First-principles data

crystal	theory	remark	log10(kf/s⁻¹) at 200 °C, per site at unit coverages	log10(kf/s⁻¹) at 300 °C, per site at unit coverages	log10(kf/s⁻¹) at 400 °C, per site at unit coverages	base-10 logarithm of the per-site reverse rate constant in s⁻¹ at 300 °C and unit coverages
the reaction cyclo[C(CHCH)CHCHCHCH]* + O* → cyclo[C(CHC)CHCHCHCH]* + OH* on Co(0001)	harmonic transition-state theory on optB88-vdW//rev-vdW-DF2	the same calculation in rev-vdW-DF2 missed its lab check on barriers; close to its periodic image, so may depend on the cell's size	0.2	2.5	4.1	4.6